Calculated properties

crystal; symmetry; method; calculated smallest valence-to-conduction band separation at the same k-point [eV]
CsTlO2; R-3m; r2SCAN+rVV10; 1.63